Calculated properties

compound; case; functional; remark; log10(r_net / s⁻¹) per site at 150 °C, competing reactions neglected; log10(r_net / s⁻¹) per site at 250 °C, competing reactions neglected; log10(r_net / s⁻¹) per site at 350 °C, competing reactions neglected; log10(r_net / s⁻¹) per site at 450 °C, competing reactions neglected
methylated amorphous SiO₂ with 2.8 Si-CH₃/nm² and 1.4 OH/nm² (model of SiOCH); reaction FC6H4NH2 → C6H5FN* + H* (by N-H scission, opening one of the surface's Si-O bonds), 1.45 nm² cell, gas at 10 Pa; transition-state theory on HSE06-D3(BJ)//r2SCAN+rVV10; "r2SCAN+rVV10 missed its lab check on sticking probabilities; one patch of a glass that a learned potential made; the product can fall back, so it assumes a further step that takes 1 s; the slab may have a lower form"; -7.1; -8.4; -9.2; -9.9